Simulation summary

formula; case; theory; remark; surface binding energy of the solute relative to a substitutional site in bulk Cu, negative for binding, for the site inherited from the cleaved boundary [eV]
S solute at the Σ13 (320)/[001] symmetrical tilt grain boundary of fcc Cu; one solute atom per 0.69 nm²; DFT-r2SCAN; not checked against measurements; -2.50